Formula & Space group & Functional & Shortest center-to-vertex distance in the Hf coordination polyhedron [Å] & Distance from Hf to its farthest first-shell neighbor [Å] \\
\hline
Ca$_2$Hf$_3$O$_8$ & C2/m & r²SCAN & 2.030 & 2.193 \\